compound & system & method & remark & Fermi level, counted upwards from the conduction band minimum, at which the ion takes two electrons and parts into a neutral O vacancy and a distant ion (charge +1) [eV] \\
\hline
F_O in a-InGaZnO$_4$ & where the host O had bonds of 1.84 Å to Ga, 1.96 Å to Zn and 2.19 Å to In & r2SCAN & a learned potential made the glass; not checked against measurements; one site in one model & 0.99 \\